Within LAK on r2SCAN geometries, an In atom (bonded to 5 O; 3.45 Å from the defect) at an O vacancy holding one H (charge +1; as H on metal; the missing O was bonded to 1 In, 2 Ga and 1 Zn; nearest metals Zn at 1.9 Å, In at 2.0 Å, Ga at 2.4 Å, Ga at 2.9 Å and Ga at 3.2 Å) in a-In–Ga–Zn–O with cation ratio In:Ga:Zn = 1:2:1 (remark: such values missed their lab check, which had only other elements; a learned potential made the glass; includes a lasting rearrangement of the glass) is found to have a C_Q (e²qQ/h) of ¹¹⁵In of 262 MHz.

Within LAK on r2SCAN geometries, an In atom (bonded to 6 O at 2.11 to 2.40 Å) in a-In–Ga–Zn–O with cation ratio In:Ga:Zn = 2:2:1 (no defects, quench #3) (remark: such values missed their lab check, which had only other elements; a learned potential made the glass) is found to have a C_Q (e²qQ/h) of ¹¹⁵In of -236 MHz.